ThCuNO (P4/nmm) was studied in LAK, where its electron effective mass equals 0.37 m_e.